{"compound": "a-InGaZnO4 obtained at a quenching rate of 270 K ps⁻¹", "system": "Ga atom (neighbours O at 1.81, 1.82, 1.82 and 1.92 Å; nearest metal Zn at 2.89 Å; 2.36 Å from the defect) at interstitial H (charge +1; as a hydroxyl; nearest metals Ga at 2.4 Å, Zn at 2.6 Å, Ga at 2.6 Å, In at 2.7 Å and In at 2.7 Å)", "method": "LAK on r²SCAN geometries", "remark": "such values missed their lab check; a learned potential made the glass", "quadrupole coupling C_Q of ⁷¹Ga [MHz]": 25.8, "field-gradient asymmetry η": 0.48}